Computed values

According to r²SCAN, face-centered cubic Ag (-0.75% biaxial strain in the (111) plane) has a DOS near E_F (about ±0.2 eV) of 0.256 states/eV per atom and an average v_F of 14.78 10⁵ m/s.

According to r²SCAN, MgCd2Hg2S5 (space group R3m) (at 6 GPa) has a relative volume change of -7.997 %.

At the PET-OMAD-S (machine-learned potential) level, KSrCO3F (space group P-6m2) (-2% biaxial strain in the (0001) plane) shows a strain-induced change in total energy of 5.020 meV atom⁻¹ and a mean biaxial stress (tension positive) of -2.664 GPa.

At the r²SCAN level, Ba2Pb2As2O (space group I4/mmm) shows a mean atomic volume of 29.3 Å^3/atom.

According to r²SCAN, HgFeRh4Al2 (space group P4/mmm) has a DOS near E_F (about ±0.2 eV) of 0.205 states/eV per atom, a spin polarization near the Fermi level of -19.14 %, a G_H of 83.85 GPa, a Young's modulus (Voigt–Reuss–Hill average) of 221.0 GPa, an elastic constant C11 of 318.2 GPa and an elastic constant C12 of 124.9 GPa.

At the SevenNet-0 (machine-learned potential) level, CrSn2 (space group P6222) (+1.5% biaxial strain in the (0001) plane, other dimensions held) shows a strain-induced change in total energy of 3.507 meV atom⁻¹ and a mean biaxial stress (tension positive) of 1.614 GPa.

At the r²SCAN level, Pb6CdSTe6 (space group R3m) shows a lattice parameter a of 4.519 Å, a unit-cell parameter c of 77.37 Å, a mass density of 7.840 g/cc and a mean nearest-neighbour distance of 3.166 Å.

According to PET-OMAD-S (machine-learned potential), NaGaCl3Br (space group Cm) (-1.2% uniaxial strain along [010]) has a mean atomic volume of 30.1 Å^3/atom.

At the HSE level, 15R-ZnS (space group R3m) (+2.25% shear strain between [1-100] and [11-20]) shows a calculated direct band gap of 3.396 eV. Measurements on unstrained ZnS (zinc blende, F-43m) find a band gap of 3.7 eV.

At the r²SCAN level, Ta3V3In2 (space group I4mm) shows a mean atomic volume of 17.1 Å^3/atom.

At the rVV10 level, C3H9ISn (space group P21/m) (at 4.5 GPa) shows a mean atomic volume of 10.3 Å^3/atom.

At the GGA-PBEsol level, CdHg3Se2Te2 (space group Cmm2) shows an enthalpy of formation of -0.23 eV/atom.

According to HSE, SrPd2Pb2 (space group P4/nmm) (on the lattice of SrPd2Sn2) has a DOS near E_F (about ±0.2 eV) of 0.436 states/eV per atom.

According to BEEF-vdW, Sr2AsCl (space group R-3m) (remark: without LO-TO splitting) has a top zone-centre optical mode of 163 cm^-1.

According to HSE03+SOC, BaIn6Si2 (space group P4/mmm) has a mean atomic volume of 26.2 Å^3/atom.

At the PET-OMat-S (machine-learned potential) level, BiI (space group F-43m) (remark: doubtful: it includes the strain energy of another functional's geometry) shows a relative energy vs. the C2/m polymorph of 859.0 meV atom⁻¹.